DFT results

- Hf₃Ir₄Si₄ (Immm): PBEsol average DOS within approximately ±0.4 eV of the Fermi level 0.432 states/eV per atom
- Na₃Tl₃Ga₂N₆ (P6̄): revTPSS average DOS within approximately ±0.4 eV of the Fermi level 0.513 states/eV per atom
- HfZrTa₄Mo₂C₆ (Pm), -1.5% biaxial strain parallel to (010): r²SCAN average DOS within approximately ±0.4 eV of the Fermi level 0.258 states/eV per atom, energy relative to the unstrained structure 10.15 meV atom⁻¹, mean in-plane stress (negative in compression) -8.827 GPa
- GeSn₃S₇Te (P3m1), fixed HfSn₃S₇Te cell: rev-vdW-DF2 average DOS within approximately ±0.4 eV of the Fermi level 0.213 states/eV per atom
- Zr₂Ti₂Ru₃N₇ (R3m), -1.5% biaxial strain parallel to (0001): PBEsol average DOS within approximately ±0.4 eV of the Fermi level 0.400 states/eV per atom, energy relative to the unstrained structure 7.321 meV atom⁻¹, mean in-plane stress (negative in compression) -7.164 GPa
- Sr₄Ir₄Ga₂SiGe (I4mm), under uniaxial strain of -1.2% in the [100] direction: r²SCAN average DOS within approximately ±0.4 eV of the Fermi level 0.460 states/eV per atom, energy relative to the unstrained structure 1.707 meV atom⁻¹, applied uniaxial stress (σ > 0 for tension) -1.912 GPa
- Cu₁₂Ga₃Ge (Fmm2), ε_biax = +1% in the (100) plane, all other strains zero: r²SCAN average DOS within approximately ±0.4 eV of the Fermi level 0.293 states/eV per atom, energy relative to the unstrained structure 2.258 meV atom⁻¹, mean in-plane stress (negative in compression) 3.202 GPa
- V₅B₆ (Cmmm), +2.4% biaxial strain parallel to (001): PBEsol average DOS within approximately ±0.4 eV of the Fermi level 0.393 states/eV per atom, energy relative to the unstrained structure 19.39 meV atom⁻¹, mean in-plane stress (negative in compression) 14.68 GPa
- pentaniobium trisilicide (Nb₅Si₃) (I4/mcm), under uniaxial strain of +1.5% in the [100] direction: HSE06 average DOS within approximately ±0.4 eV of the Fermi level 0.330 states/eV per atom, energy relative to the unstrained structure 3.968 meV atom⁻¹, applied uniaxial stress (σ > 0 for tension) 5.272 GPa
- NbPtS₂TeSe (P1): r²SCAN+D3(BJ) average DOS within approximately ±0.4 eV of the Fermi level 0.496 states/eV per atom, ΔE relative to the P1 ordered structure (80% unlike pairs) 22.08 meV atom⁻¹
- Zr₃Co₈In (P3m1), NSP calculation: MS0 average DOS within approximately ±0.4 eV of the Fermi level 1.172 states/eV per atom
- Co₂₁Ga₂B₆ (Fm3̄m), pressurized to 8 GPa: BEEF-vdW average DOS within approximately ±0.4 eV of the Fermi level 1.115 states/eV per atom, electron spin polarization in an energy window around E_F -47.12 %, highest spin magnetic moment among all atomic sites 1.650 Bohr magnetons
- Mn₄SnSe₈ (R3̄m), NSP calculation: r²SCAN average DOS within approximately ±0.4 eV of the Fermi level 1.527 states/eV per atom, energy referenced to the solution from a ferromagnetic initial guess 1974 meV per Mn atom
- V₁₅Fe (Cmmm), pressurized to 8 GPa: PBEsol average DOS within approximately ±0.4 eV of the Fermi level 1.360 states/eV per atom
- C₁₂H₁₆Cl₂AuN₄O₂ (P1̄), pressurized to 8 GPa: BEEF-vdW (remark: doubtful: the average over energy may be far from the value at the Fermi level itself, and can even change the other way) average DOS within approximately ±0.4 eV of the Fermi level 0.072 states/eV per atom
- Cr₃Hf₂Ta₃C₈ (P2/m), under uniaxial strain of +4.5% in the [001] direction: BEEF-vdW average DOS within approximately ±0.4 eV of the Fermi level 0.549 states/eV per atom, electron spin polarization in an energy window around E_F 22.35 %, highest spin magnetic moment among all atomic sites 1.882 Bohr magnetons
- ordered Zn₀.₂₅Hg₀.₇₅P₂ (C2/m): LDA average DOS within approximately ±0.4 eV of the Fermi level 0.191 states/eV per atom
- Ni₉In₂GaN₃ (P3̄m1): WC average DOS within approximately ±0.4 eV of the Fermi level 0.483 states/eV per atom
- V2Mo (P63/mmc): PBEsol (remark: doubtful: the average over energy may be far from the value at the Fermi level itself, and can even change the other way) average DOS within approximately ±0.4 eV of the Fermi level 1.010 states/eV per atom
- AlMn (P4/mmm), -1.2% biaxial strain parallel to (001): WC (remark: not the ground state) average DOS within approximately ±0.4 eV of the Fermi level 1.307 states/eV per atom, highest spin magnetic moment among all atomic sites 1.573 Bohr magnetons [measured: unstrained AlMn (τ, P4/mmm): ordered moment = 1.94 μB (for Mn)]
- RhPdIn₂ (Fm3̄m): PBEsol (remark: doubtful) average DOS within approximately ±0.4 eV of the Fermi level 0.547 states/eV per atom
- Y₃ScGa₂Se₆ (Cm), ε_biax = +1.6% in the (100) plane, all other strains zero: PBEsol average DOS within approximately ±0.4 eV of the Fermi level 0.484 states/eV per atom, energy relative to the unstrained structure 4.671 meV atom⁻¹, mean in-plane stress (negative in compression) 1.931 GPa
- Zr15Ru (Pm-3m): SG4 average DOS within approximately ±0.4 eV of the Fermi level 1.421 states/eV per atom
- Cu3Ag6In2 (C2/m), on the lattice of Au3Ag6In2: r²SCAN average DOS within approximately ±0.4 eV of the Fermi level 0.287 states/eV per atom
- Nb₁₀Mo (C2/m), pressurized to 6 GPa: N12 average DOS within approximately ±0.4 eV of the Fermi level 1.291 states/eV per atom
- Cu₆MgGe (Amm2): PBEsol average DOS within approximately ±0.4 eV of the Fermi level 0.289 states/eV per atom, total-energy difference E − E(ordered P4/mmm) 3.804 meV atom⁻¹
- Fe₆PtPd (C2/m), atomic ordering with C2/m symmetry: r²SCAN (remark: doubtful: it relaxed to a cell whose proportions differ from the given one's by over 8%) average DOS within approximately ±0.4 eV of the Fermi level 0.699 states/eV per atom, electron spin polarization in an energy window around E_F -63.39 %, highest spin magnetic moment among all atomic sites 3.114 Bohr magnetons
- NbTa₅Mo₆ (Immm), pressurized to 9 GPa: HSE12s average DOS within approximately ±0.4 eV of the Fermi level 0.619 states/eV per atom
- Ru₂PdNi₃GeSi₂ (Ama2), pressurized to 6 GPa: r²SCAN average DOS within approximately ±0.4 eV of the Fermi level 0.550 states/eV per atom
- V₄ZrS₁₀ (P3̄m1): rev-vdW-DF2 average DOS within approximately ±0.4 eV of the Fermi level 0.602 states/eV per atom, electron spin polarization in an energy window around E_F 17.65 %, highest spin magnetic moment among all atomic sites 0.698 Bohr magnetons
- CuSn₂Sb₃ (Cm), -0.5% biaxial strain parallel to (001): PBEsol average DOS within approximately ±0.4 eV of the Fermi level 0.235 states/eV per atom, energy relative to the unstrained structure 0.520 meV atom⁻¹, mean in-plane stress (negative in compression) -0.480 GPa
- AsS₂ (Pa3̄): LDA (VWN) average DOS within approximately ±0.4 eV of the Fermi level 0.701 states/eV per atom